Formula & Space group & Case & Method & E$_f$ [eV] \\
\hline
CrPd2Au & P4/mmm & neutral Cr vacancy, 32-atom cell, from the pure elements & r2SCAN+rVV10 & 1.59 \\